Task: estimate the r²SCAN+rVV10 result for RbTlO2 (rubidium thallium oxide) [R-3m].
Answer: E_f -1.2 eV atom⁻¹

Q: What does r²SCAN+rVV10 give for ZrTiRh intermetallic [I4mm]?
A: The E_f is -0.6 eV atom⁻¹.

Task: estimate the r²SCAN result for Si6XeO12 [R-3].
Answer: E_f -2.9 eV atom⁻¹

Q: What does r²SCAN+rVV10 give for ZnHgGeSe4 [I-4]?
A: The E_f is -0.4 eV atom⁻¹.

Task: estimate the r²SCAN result for Ir3Pd3Pt4H2 (iridium palladium platinum hydride) [P-4m2].
Answer: E_f 0.0 eV atom⁻¹

Q: What does HSE06+D3 give for Sb2S2BrCl [Pmn21]?
A: The E_f is -0.6 eV atom⁻¹.

Task: estimate the optB86b-vdW result for Y2PBr2 [P-3m1].
Answer: E_f -1.9 eV atom⁻¹

Task: estimate the r²SCAN+rVV10 result for Ac2SnTe4Se3 [Cmcm].
Answer: E_f -1.3 eV atom⁻¹

Q: What does r²SCAN give for NaCaN (sodium calcium nitride) [P4/nmm]?
A: The E_f is -0.3 eV atom⁻¹.

Q: What does r²SCAN give for SrNb3Sn5 intermetallic [P6/mmm]?
A: The E_f is -0.2 eV atom⁻¹.

Task: estimate the r²SCAN+rVV10 result for K4Sr2As2O [I4/mmm].
Answer: E_f -1.2 eV atom⁻¹

Q: What does r²SCAN+rVV10 give for LiMo2Te4F [P63/mmc]?
A: The E_f is -0.9 eV atom⁻¹.

Task: estimate the r²SCAN result for NbP3O10 [P1].
Answer: E_f -2.4 eV atom⁻¹

Task: estimate the HSE06 result for B2 strontium monoxide.
Answer: E_f -2.4 eV atom⁻¹
In experiments on SrO (Fm-3m), the formation enthalpy is -592.3 kJ/mol (298 K).

Q: What does r²SCAN+rVV10 give for NaCaF3 (sodium calcium fluoride) [Cmcm] (spin polarisation off)?
A: The E_f is -3.7 eV atom⁻¹.

Q: What does HSE06 give for lead(II) tellurite [R3m]?
A: The E_f is -1.0 eV atom⁻¹.

Q: What does r²SCAN+rVV10 give for Zr2NCl2 [P-3m1]?
A: The E_f is -2.0 eV atom⁻¹.

Task: estimate the r²SCAN+rVV10 result for RbSnVO4 (rubidium tin vanadium oxide) [P3].
Answer: E_f -2.2 eV atom⁻¹

Task: estimate the r²SCAN+rVV10 result for PrPt intermetallic [Cmcm].
Answer: E_f -1.2 eV atom⁻¹
In the lab, PrPt (Cmcm) shows a formation enthalpy of -206.9 kJ/mol (298 K, high temperature calorimetry).

Q: What does r²SCAN give for MnCaAsH [P4/nmm]?
A: The E_f is -0.9 eV atom⁻¹.

Task: estimate the r²SCAN+rVV10 result for disodium trithiocarbonate [C2/c].
Answer: E_f -0.5 eV atom⁻¹

Q: What does r²SCAN give for SrIn2P2 (strontium indium phosphide) [P63/mmc]?
A: The E_f is -0.8 eV atom⁻¹.

Q: What does GGA-PBEsol give for ZrAl2B4 (zirconium aluminum boride) [Immm]?
A: The E_f is -0.4 eV atom⁻¹.

Q: What does r²SCAN+rVV10 give for Rb2IO6N [Cm]?
A: The E_f is -1.1 eV atom⁻¹.

Q: What does GGA-PBEsol give for Cs2Li2ZrTe4 (cesium lithium zirconium telluride) [C2/m]?
A: The E_f is -1.0 eV atom⁻¹.

Q: What does r²SCAN+rVV10 give for Sc2B2C [R-3m]?
A: The E_f is -0.7 eV atom⁻¹.

Q: What does r²SCAN give for Ba3SrO4 [P63/mmc]?
A: The E_f is -2.7 eV atom⁻¹.

Q: What does r²SCAN give for SrB2C6 [P6/mmm]?
A: The E_f is -0.2 eV atom⁻¹.

Q: What does r²SCAN+rVV10 give for TlFeSe2 (thallium iron selenide) [C2/m]?
A: The E_f is -0.5 eV atom⁻¹.

Task: estimate the rev-vdW-DF2 result for CaMg2Sb2 (calcium magnesium antimonide) [P-3m1].
Answer: E_f -0.8 eV atom⁻¹

Q: What does r²SCAN+rVV10 give for arsenic(II) sulfide [Ccc2]?
A: The E_f is -0.1 eV atom⁻¹.
When AsS (realgar, P21/c) is measured, the formation enthalpy is -30.9 kJ/mol, or -0.16 eV/atom (298.15 K).

Task: estimate the r²SCAN result for ThRuSn [P4/nmm].
Answer: E_f -0.6 eV atom⁻¹